DFT results

Calculations on H<sub>i</sub>–H<sub>i</sub> in alpha-aluminium oxide (charge +1, spin 1/2, about C1 symmetry, nucleus: O with 4 Al at 1.88 to 2.01 Å and 1 H at 1.93 Å, 1.93 Å from the atom with the most spin) with HSE06 (remark: this charge is never the stable one) yield a net p spin on the atom (in its PAW sphere) of 0.052 electrons.
Calculations on the sublimation 1/2 Zn2(C6H14NO)2(Et)2(s) → ZnC8H19NO(g) (C6H14NO has SMILES CC([O-])CCN(C)C) (molecular solid crystallizing in P-1, primitive cell containing 2 formula units) with rev-vdW-DF2 (remark: this method missed its lab check on differences between like compounds; the volume may be wrong, to judge by measurements) yield a change in zero-point energy on sublimation of -3.9 kJ/mol.
With ωB97X-D3(BJ), we obtain for an intermediate complex in the gas-phase oxidative addition reaction of RhCl(PF₃) with SiH₄ yielding RhH(SiH₃)Cl(PF₃) (triplet spin state, new bonds formed and old bonds not yet broken) an entropy at 298 K and 1 bar relative to the separated reactants of -132.0 J/(mol K), a Rh-H distance (additional bond between the two reactants) of 1.90 Å, a Rh-H Mayer bond order (additional bond between the two reactants) of 0.27, a total Hirshfeld charge on the first reactant's atoms of -0.11 e and a net spin population on the first reactant's atoms of 1.77.
Calculations on a Cl atom (in Cl3Hf; bonded to Hf, and to Ru of the surface; one of 2 alike) of the adsorbed product of the step HfCl4 → HfCl3* + Cl* on Ru(0001), with a quarter layer of O in hcp hollows (2×2) (coverage 0.99 per nm²) with PBEsol ΔSCF on r2SCAN+rVV10 geometries (remark: not checked against measurements; the product may have lower forms) yield a core-level Cl 2p3/2 binding-energy shift (relative to Cl bonded to Hf in gaseous HfCl4, after adding the adsorbate-free surface's work function) of -2.27 eV.
With HSE06, we obtain for the Ga<sub>Bi</sub> defect in rhombohedral bismuth(III) telluride (space group R-3m) (chemical potentials referenced to the elemental phases) (remark: not checked against measurements) a formation energy with Fermi level in mid gap of 0.19 eV, a most stable charge with Fermi level in mid gap of 0.00 e, a formation energy with Fermi level at valence band top (charge 0) of 0.19 eV and a formation energy with Fermi level at valence band top (charge -2) of 1.54 eV.
With harmonic transition-state theory on optB88-vdW//rev-vdW-DF2, we obtain for the decomposition of chemisorbed or physisorbed CH<sub>4</sub> to surface-bound CH<sub>3</sub> and H on Al/Sc-terminated Al<sub>3</sub>Sc(111) (remark: the same calculation in rev-vdW-DF2 missed its lab check on barriers) a log10 of the forward rate constant in s⁻¹ (200 °C) of -1.1, a log10 of the forward rate constant in s⁻¹ (300 °C) of 1.1, a log10 of the forward rate constant in s⁻¹ (400 °C) of 2.7, a log10 of the backward rate constant in s⁻¹ (300 °C, per site at unit coverages) of 2.7 and a log10 of the reaction probability per collision from the gas (300 °C) of -10.3.
With B2GP-PLYP-D3(BJ)//ωB97X-D3(BJ), we obtain for the gas-phase dissociative electron attachment e⁻ + CoMe(CO)3 → Co(CO)3 + CH3⁻ (remark: not checked against measurements; the double hybrid and the other functionals disagree; a ground state's spin is unsure; spin-contaminated) a thermochemical threshold energy at 0 K of 2.94 eV.
With r2SCAN+rVV10, we obtain for single Mo atom on freestanding pristine monolayer PtSe<sub>2</sub> in the 1T phase (transition state for permeation through the layer) (remark: the spin state depends on the k-mesh) a Hirshfeld moment of Mo of 3.75 μB and a net spin moment of 6 μB.